Simulation summary

LaN2 (C2/c) by WC -> calculated band gap 0.00 eV